DFT results

Ca2RuAl3 (P63/mmc) was studied in DFT (r2SCAN), where its resistivity times mean free path along worst axis equals 24.2 ×10⁻¹⁶ Ω m².
cubic GaZnAuAg (F4̄3m) was studied in DFT (r2SCAN), where its colour CIELAB (L*) equals 88, its colour CIELAB (a*) equals 0.00, its colour CIELAB (b*) equals 1 and its colour CIELAB (C*) equals 1.